Simulation summary

scalar-relativistic LDA predicts that a pair of neutral Ru and Bi atoms in vacuum (lowest electronic state found, relative to the separated-atom limit) (remark: not checked against measurements; lacks spin-orbit coupling, which matters here) has a pair interaction energy at an interatomic distance of 2 Å of -0.996 eV, a pair interaction energy at an interatomic distance of 2.2 Å of -3.239 eV and a pair interaction energy at an interatomic distance of 2.4 Å of -3.638 eV.

scalar-relativistic LDA predicts that a pair of neutral He and B atoms in vacuum (lowest electronic state found, relative to the separated-atom limit) (remark: not checked against measurements) has a pair interaction energy at an interatomic distance of 0.6 Å of 23.26 eV, a pair interaction energy at an interatomic distance of 0.7 Å of 13.19 eV, a pair interaction energy at an interatomic distance of 0.8 Å of 7.864 eV, a pair interaction energy at an interatomic distance of 0.9 Å of 5.053 eV, a pair interaction energy at an interatomic distance of 1 Å of 3.345 eV and a pair interaction energy at an interatomic distance of 1.1 Å of 2.333 eV.

scalar-relativistic Hartree-Fock predicts that an isolated pair of neutral Ca and Hg atoms (lowest electronic state found, relative to the separate atoms) (remark: not checked against measurements) has a pair interaction energy at an interatomic distance of 0.7 Å of 723.5 eV, a pair interaction energy at an interatomic distance of 0.8 Å of 433.3 eV, a pair interaction energy at an interatomic distance of 0.9 Å of 270.1 eV, a pair interaction energy at an interatomic distance of 1 Å of 174.8 eV, a pair interaction energy at an interatomic distance of 1.1 Å of 116.3 eV and a pair interaction energy at an interatomic distance of 1.2 Å of 79.12 eV.

scalar-relativistic r2SCAN predicts that a pair of neutral O and W atoms in vacuum (lowest electronic state found, relative to the separated-atom limit) (remark: not checked against measurements) has a pair interaction energy at an interatomic distance of 0.2 Å of 9271.9 eV, a pair interaction energy at an interatomic distance of 0.25 Å of 5674.3 eV, a pair interaction energy at an interatomic distance of 0.3 Å of 3680.8 eV, a pair interaction energy at an interatomic distance of 0.35 Å of 2453.6 eV, a pair interaction energy at an interatomic distance of 0.4 Å of 1685.1 eV and a pair interaction energy at an interatomic distance of 0.45 Å of 1193.5 eV.

scalar-relativistic LDA predicts that a pair of neutral H and Y atoms in vacuum (lowest electronic state found, relative to the separated-atom limit) (remark: not checked against measurements) has a pair interaction energy at an interatomic distance of 1.2 Å of 1.982 eV, a pair interaction energy at an interatomic distance of 1.3 Å of 0.111 eV, a pair interaction energy at an interatomic distance of 1.4 Å of -1.181 eV and a pair interaction energy at an interatomic distance of 1.5 Å of -2.056 eV.

scalar-relativistic r2SCAN predicts that an isolated pair of neutral Sn and Au atoms (lowest electronic state found, relative to the separate atoms) (remark: not checked against measurements) has a pair interaction energy at an interatomic distance of 1.5 Å of 35.16 eV, a pair interaction energy at an interatomic distance of 1.6 Å of 21.39 eV, a pair interaction energy at an interatomic distance of 1.8 Å of 6.544 eV, a pair interaction energy at an interatomic distance of 2 Å of 0.318 eV, a pair interaction energy at an interatomic distance of 2.2 Å of -2.121 eV and a pair interaction energy at an interatomic distance of 2.4 Å of -2.889 eV.

scalar-relativistic CCSD(T) gives a pair of neutral Ar and Ti atoms in vacuum (lowest electronic state found, relative to the separated-atom limit) (remark: not checked against measurements) a pair interaction energy at an interatomic distance of 1.2 Å of 40.55 eV, a pair interaction energy at an interatomic distance of 1.3 Å of 28.29 eV, a pair interaction energy at an interatomic distance of 1.4 Å of 19.76 eV, a pair interaction energy at an interatomic distance of 1.5 Å of 13.77 eV, a pair interaction energy at an interatomic distance of 1.6 Å of 9.547 eV and a pair interaction energy at an interatomic distance of 1.8 Å of 4.540 eV.

scalar-relativistic LDA gives a pair of neutral B and Rh atoms in vacuum (lowest electronic state found, relative to the separated-atom limit) (remark: not checked against measurements) a pair interaction energy at an interatomic distance of 0.9 Å of 46.57 eV, a pair interaction energy at an interatomic distance of 1 Å of 23.30 eV, a pair interaction energy at an interatomic distance of 1.1 Å of 9.861 eV, a pair interaction energy at an interatomic distance of 1.2 Å of 2.024 eV, a pair interaction energy at an interatomic distance of 1.3 Å of -2.548 eV and a pair interaction energy at an interatomic distance of 1.4 Å of -5.150 eV.

scalar-relativistic PBE0 predicts that an isolated pair of neutral Cr and In atoms (lowest electronic state found, relative to the separate atoms) (remark: not checked against measurements) has a pair interaction energy at an interatomic distance of 0.6 Å of 1045.0 eV, a pair interaction energy at an interatomic distance of 0.7 Å of 591.0 eV, a pair interaction energy at an interatomic distance of 0.8 Å of 356.8 eV, a pair interaction energy at an interatomic distance of 0.9 Å of 227.5 eV, a pair interaction energy at an interatomic distance of 1 Å of 150.6 eV and a pair interaction energy at an interatomic distance of 1.1 Å of 101.5 eV.

scalar-relativistic r2SCAN predicts that an isolated pair of neutral Sn and Os atoms (lowest electronic state found, relative to the separate atoms) (remark: not checked against measurements) has a pair interaction energy at an interatomic distance of 0.4 Å of 8318.8 eV, a pair interaction energy at an interatomic distance of 0.45 Å of 5762.2 eV, a pair interaction energy at an interatomic distance of 0.5 Å of 4121.3 eV, a pair interaction energy at an interatomic distance of 0.6 Å of 2260.3 eV, a pair interaction energy at an interatomic distance of 0.7 Å of 1294.2 eV and a pair interaction energy at an interatomic distance of 0.8 Å of 760.4 eV.

scalar-relativistic CCSD(T) gives an isolated pair of neutral K and Ga atoms (lowest electronic state found, relative to the separate atoms) (remark: not checked against measurements) a pair interaction energy at an interatomic distance of 1.8 Å of 5.638 eV, a pair interaction energy at an interatomic distance of 2 Å of 2.943 eV, a pair interaction energy at an interatomic distance of 2.2 Å of 1.442 eV, a pair interaction energy at an interatomic distance of 2.4 Å of 0.618 eV, a pair interaction energy at an interatomic distance of 2.6 Å of 0.205 eV and a pair interaction energy at an interatomic distance of 2.8 Å of -0.170 eV.

scalar-relativistic MP2 predicts that an isolated pair of neutral He and S atoms (lowest electronic state found, relative to the separate atoms) (remark: not checked against measurements) has a pair interaction energy at an interatomic distance of 0.25 Å of 536.2 eV, a pair interaction energy at an interatomic distance of 0.3 Å of 382.9 eV, a pair interaction energy at an interatomic distance of 0.35 Å of 281.4 eV, a pair interaction energy at an interatomic distance of 0.4 Å of 208.4 eV, a pair interaction energy at an interatomic distance of 0.45 Å of 154.6 eV and a pair interaction energy at an interatomic distance of 0.5 Å of 114.8 eV.

scalar-relativistic MP2 gives a pair of neutral S and La atoms in vacuum (lowest electronic state found, relative to the separated-atom limit) (remark: not checked against measurements) a pair interaction energy at an interatomic distance of 0.9 Å of 239.8 eV, a pair interaction energy at an interatomic distance of 1 Å of 163.0 eV, a pair interaction energy at an interatomic distance of 1.1 Å of 110.8 eV, a pair interaction energy at an interatomic distance of 1.2 Å of 73.91 eV, a pair interaction energy at an interatomic distance of 1.3 Å of 48.31 eV and a pair interaction energy at an interatomic distance of 1.4 Å of 30.81 eV.

scalar-relativistic PBE0 predicts that a pair of neutral W and Bi atoms in vacuum (lowest electronic state found, relative to the separated-atom limit) (remark: not checked against measurements) has a pair interaction energy at an interatomic distance of 1 Å of 359.3 eV and a pair interaction energy at an interatomic distance of 1.1 Å of 231.8 eV.

scalar-relativistic MP2 predicts that a pair of neutral Mn and Zn atoms in vacuum (lowest electronic state found, relative to the separated-atom limit) (remark: not checked against measurements) has a pair interaction energy at an interatomic distance of 1.3 Å of 26.83 eV, a pair interaction energy at an interatomic distance of 1.4 Å of 18.38 eV, a pair interaction energy at an interatomic distance of 1.5 Å of 12.72 eV, a pair interaction energy at an interatomic distance of 1.6 Å of 8.764 eV, a pair interaction energy at an interatomic distance of 2 Å of 2.693 eV and a pair interaction energy at an interatomic distance of 2.2 Å of 1.511 eV.

scalar-relativistic r2SCAN gives an isolated pair of neutral Te and Pb atoms (lowest electronic state found, relative to the separate atoms) (remark: not checked against measurements) a pair interaction energy at an interatomic distance of 0.4 Å of 9108.5 eV, a pair interaction energy at an interatomic distance of 0.45 Å of 6404.9 eV, a pair interaction energy at an interatomic distance of 0.5 Å of 4663.8 eV, a pair interaction energy at an interatomic distance of 0.6 Å of 2630.9 eV, a pair interaction energy at an interatomic distance of 0.7 Å of 1534.1 eV and a pair interaction energy at an interatomic distance of 0.8 Å of 935.2 eV.

scalar-relativistic MP2 predicts that a pair of neutral Sc and Ga atoms in vacuum (lowest electronic state found, relative to the separated-atom limit) (remark: not checked against measurements) has a pair interaction energy at an interatomic distance of 1.1 Å of 63.11 eV, a pair interaction energy at an interatomic distance of 1.2 Å of 41.09 eV, a pair interaction energy at an interatomic distance of 1.3 Å of 26.96 eV, a pair interaction energy at an interatomic distance of 1.4 Å of 17.83 eV, a pair interaction energy at an interatomic distance of 1.5 Å of 11.86 eV and a pair interaction energy at an interatomic distance of 1.6 Å of 7.881 eV.

scalar-relativistic r2SCAN predicts that a pair of neutral Be and I atoms in vacuum (lowest electronic state found, relative to the separated-atom limit) (remark: not checked against measurements) has a pair interaction energy at an interatomic distance of 1 Å of 50.72 eV, a pair interaction energy at an interatomic distance of 1.1 Å of 34.37 eV, a pair interaction energy at an interatomic distance of 1.2 Å of 22.81 eV, a pair interaction energy at an interatomic distance of 1.3 Å of 14.50 eV, a pair interaction energy at an interatomic distance of 1.4 Å of 8.569 eV and a pair interaction energy at an interatomic distance of 1.5 Å of 4.409 eV.

scalar-relativistic LDA predicts that a pair of neutral Al and Nb atoms in vacuum (lowest electronic state found, relative to the separated-atom limit) (remark: not checked against measurements) has a pair interaction energy at an interatomic distance of 1.1 Å of 65.57 eV, a pair interaction energy at an interatomic distance of 1.2 Å of 41.96 eV, a pair interaction energy at an interatomic distance of 1.3 Å of 26.80 eV, a pair interaction energy at an interatomic distance of 1.4 Å of 17.15 eV, a pair interaction energy at an interatomic distance of 1.5 Å of 10.64 eV and a pair interaction energy at an interatomic distance of 1.6 Å of 6.267 eV.

scalar-relativistic LDA predicts that a pair of neutral Sr and Cs atoms in vacuum (lowest electronic state found, relative to the separated-atom limit) (remark: not checked against measurements) has a pair interaction energy at an interatomic distance of 1.4 Å of 68.62 eV, a pair interaction energy at an interatomic distance of 1.5 Å of 49.67 eV, a pair interaction energy at an interatomic distance of 1.6 Å of 35.87 eV, a pair interaction energy at an interatomic distance of 1.8 Å of 19.17 eV, a pair interaction energy at an interatomic distance of 2 Å of 10.41 eV and a pair interaction energy at an interatomic distance of 2.2 Å of 5.804 eV.

scalar-relativistic Hartree-Fock gives an isolated pair of neutral Ca and Pd atoms (lowest electronic state found, relative to the separate atoms) (remark: not checked against measurements) a pair interaction energy at an interatomic distance of 1.2 Å of 48.93 eV, a pair interaction energy at an interatomic distance of 1.3 Å of 31.59 eV, a pair interaction energy at an interatomic distance of 1.4 Å of 20.21 eV, a pair interaction energy at an interatomic distance of 1.5 Å of 12.84 eV, a pair interaction energy at an interatomic distance of 1.6 Å of 8.120 eV and a pair interaction energy at an interatomic distance of 1.8 Å of 3.162 eV.

scalar-relativistic CCSD(T) gives a pair of neutral Li and Ba atoms in vacuum (lowest electronic state found, relative to the separated-atom limit) (remark: not checked against measurements) a pair interaction energy at an interatomic distance of 0.9 Å of 68.41 eV, a pair interaction energy at an interatomic distance of 1 Å of 48.23 eV, a pair interaction energy at an interatomic distance of 1.1 Å of 34.57 eV, a pair interaction energy at an interatomic distance of 1.2 Å of 24.88 eV, a pair interaction energy at an interatomic distance of 1.3 Å of 17.92 eV and a pair interaction energy at an interatomic distance of 1.4 Å of 12.94 eV.

scalar-relativistic Hartree-Fock predicts that a pair of neutral Pd and Re atoms in vacuum (lowest electronic state found, relative to the separated-atom limit) (remark: not checked against measurements; lacks spin-orbit coupling, which matters here) has a pair interaction energy at an interatomic distance of 1.1 Å of 151.7 eV, a pair interaction energy at an interatomic distance of 1.2 Å of 95.13 eV, a pair interaction energy at an interatomic distance of 1.3 Å of 60.20 eV, a pair interaction energy at an interatomic distance of 1.4 Å of 38.79 eV, a pair interaction energy at an interatomic distance of 1.5 Å of 25.72 eV and a pair interaction energy at an interatomic distance of 1.6 Å of 17.18 eV.

scalar-relativistic LDA predicts that a pair of neutral Zn and Lu atoms in vacuum (lowest electronic state found, relative to the separated-atom limit) (remark: not checked against measurements) has a pair interaction energy at an interatomic distance of 0.35 Å of 7551.9 eV, a pair interaction energy at an interatomic distance of 0.4 Å of 5072.3 eV, a pair interaction energy at an interatomic distance of 0.45 Å of 3530.8 eV, a pair interaction energy at an interatomic distance of 0.5 Å of 2527.0 eV, a pair interaction energy at an interatomic distance of 0.6 Å of 1353.4 eV and a pair interaction energy at an interatomic distance of 0.7 Å of 735.9 eV.

scalar-relativistic Hartree-Fock gives an isolated pair of neutral K and Sb atoms (lowest electronic state found, relative to the separate atoms) (remark: not checked against measurements) a pair interaction energy at an interatomic distance of 0.25 Å of 10051.3 eV, a pair interaction energy at an interatomic distance of 0.3 Å of 6648.0 eV, a pair interaction energy at an interatomic distance of 0.35 Å of 4488.4 eV, a pair interaction energy at an interatomic distance of 0.4 Å of 3158.1 eV, a pair interaction energy at an interatomic distance of 0.45 Å of 2300.1 eV and a pair interaction energy at an interatomic distance of 0.5 Å of 1727.5 eV.

scalar-relativistic ωB97M-V predicts that a pair of neutral V and Ta atoms in vacuum (lowest electronic state found, relative to the separated-atom limit) (remark: not checked against measurements; lacks spin-orbit coupling, which matters here) has a pair interaction energy at an interatomic distance of 1.6 Å of 2.464 eV, a pair interaction energy at an interatomic distance of 1.8 Å of -0.565 eV and a pair interaction energy at an interatomic distance of 2 Å of -1.099 eV.

scalar-relativistic MP2 gives a pair of neutral C and Ge atoms in vacuum (lowest electronic state found, relative to the separated-atom limit) (remark: not checked against measurements) a pair interaction energy at an interatomic distance of 0.4 Å of 786.4 eV, a pair interaction energy at an interatomic distance of 0.45 Å of 555.5 eV, a pair interaction energy at an interatomic distance of 0.5 Å of 398.6 eV, a pair interaction energy at an interatomic distance of 0.6 Å of 216.9 eV, a pair interaction energy at an interatomic distance of 0.7 Å of 126.0 eV and a pair interaction energy at an interatomic distance of 0.8 Å of 76.21 eV.

scalar-relativistic MP2 gives a pair of neutral H and Hg atoms in vacuum (lowest electronic state found, relative to the separated-atom limit) (remark: not checked against measurements) a pair interaction energy at an interatomic distance of 0.7 Å of 45.06 eV, a pair interaction energy at an interatomic distance of 0.8 Å of 26.73 eV, a pair interaction energy at an interatomic distance of 0.9 Å of 15.96 eV, a pair interaction energy at an interatomic distance of 1 Å of 9.442 eV, a pair interaction energy at an interatomic distance of 1.1 Å of 5.437 eV and a pair interaction energy at an interatomic distance of 1.2 Å of 2.981 eV.

scalar-relativistic PBE0 gives an isolated pair of neutral Be and Cr atoms (lowest electronic state found, relative to the separate atoms) (remark: not checked against measurements) a pair interaction energy at an interatomic distance of 2.2 Å of -0.636 eV.

scalar-relativistic Hartree-Fock predicts that an isolated pair of neutral Zn and Hf atoms (lowest electronic state found, relative to the separate atoms) (remark: not checked against measurements) has a pair interaction energy at an interatomic distance of 0.35 Å of 7641.2 eV, a pair interaction energy at an interatomic distance of 0.4 Å of 5134.4 eV, a pair interaction energy at an interatomic distance of 0.45 Å of 3581.4 eV, a pair interaction energy at an interatomic distance of 0.5 Å of 2567.2 eV, a pair interaction energy at an interatomic distance of 0.6 Å of 1376.2 eV and a pair interaction energy at an interatomic distance of 0.7 Å of 747.3 eV.

scalar-relativistic ωB97M-V gives a pair of neutral V and Cs atoms in vacuum (lowest electronic state found, relative to the separated-atom limit) (remark: not checked against measurements) a pair interaction energy at an interatomic distance of 2.2 Å of 1.350 eV, a pair interaction energy at an interatomic distance of 2.4 Å of 0.445 eV, a pair interaction energy at an interatomic distance of 2.6 Å of -0.182 eV and a pair interaction energy at an interatomic distance of 2.8 Å of -0.554 eV.

scalar-relativistic LDA predicts that a pair of neutral He and Ti atoms in vacuum (lowest electronic state found, relative to the separated-atom limit) (remark: not checked against measurements) has a pair interaction energy at an interatomic distance of 0.25 Å of 714.0 eV, a pair interaction energy at an interatomic distance of 0.3 Å of 483.2 eV, a pair interaction energy at an interatomic distance of 0.35 Å of 335.0 eV, a pair interaction energy at an interatomic distance of 0.4 Å of 237.6 eV, a pair interaction energy at an interatomic distance of 0.45 Å of 172.5 eV and a pair interaction energy at an interatomic distance of 0.5 Å of 128.1 eV.